Computed values

Crystal & Space group & Case & Theory & Remark & Result & experiment \\
\hline
ordered InSe0.5S0.5 & #156 & isolated sheet, 4 ML & PBE+D3(BJ) & - & cleaving energy 0.31 J m-2 & - \\
CoNiSi4 & Pmmn & Cu substituting for Co, 1 in 4 & DFT (PBE) & doubtful: it includes the strain energy of another functional's geometry & energy of substitution 2.19 eV & - \\
Al3BiSb2V3 & #5 & - & DFT (PBE) & - & Bi–neighbour distance averaged over the 14 closest atoms 3.060 angstrom; Sb–neighbour distance averaged over the 14 closest atoms 3.046 angstrom & - \\
N-phase NaNbO3(11-20) & - & 10.8 Å thick & HSE06@PBE & - & theoretical bandgap energy 4.51 eV & bulk NaNbO3 (Pbcm): band gap = 3.4 eV (approximate typical value) \\
Bi2Sb2TeSe5 & - & sheet & HSE06 hybrid DFT & - & ionization potential (IP) 6.06 eV & - \\
SnSi2CGe2 & P3m1 & Bi substituting for Ge (3-fold site), under -2% of biaxial strain in the (0001) plane (on the ordered crystal's own axes), 1 in 8 & DFT-LDA & doubtful: it includes the strain energy of another functional's geometry & energy of substitution 1.86 eV & - \\
Li4O10Si2TiZr & #99 & - & revTPSS & - & hole conductivity effective mass (directional harmonic mean) 1.517 m_0 & - \\
Heusler Co2MnSi(1 1 0) & #225 & 5.9 Å thick & DFT-LDA & - & E_vac − E_F 4.67 eV & - \\
IrNiRu2Si8 & #10 & - & LAK & - & N(E) within ~0.4 eV of E_F 0.384 states/eV per atom & - \\
zinc-blende GaP & #216 & neutral vacancy on the Ga sublattice, 32-atom supercell & LAK & doubtful: the moment doesn't fit the electron count, so bands are partly filled on this k-mesh & M_tot per cell 1.913 μB; maximum atom-resolved spin moment 0.198 μB & - \\
CdO6Zn5 & #156 & neutral Li at an interstitial site, vs. pure elements, 36 atoms/cell & DFT (PBE) & doubtful & energy of formation -1.37 eV & - \\
C3Hf2Zr & #71 & - & DFT (PBE) & - & unit cell dimension a 3.300 angstrom; unit-cell edge length b 4.668 angstrom; cell parameter along the c axis 9.903 angstrom & - \\
Al4As2PSb & #8 & - & DFT (PBE) & - & Vickers hardness H_V from an empirical formula 5.710 GPa; v_L (polycrystal) 5.735 km s⁻¹; polycrystalline shear wave velocity 3.288 km s⁻¹; Debye temperature from elastic constants 375.1 K & - \\
InGaAsP & Pmc21 & (010) surface, 14.3 Å film & AM05 & - & ionization potential (IP) 4.74 eV & - \\
GeSe2(0 1 0) & #43 & 21.3 Å thick & PBE0@PBE & - & electron affinity χ 3.66 eV & - \\
Ir3Ni & #221 & - & r2SCAN meta-GGA & - & total magnetic moment per atom 0.56 μ_B/atom & - \\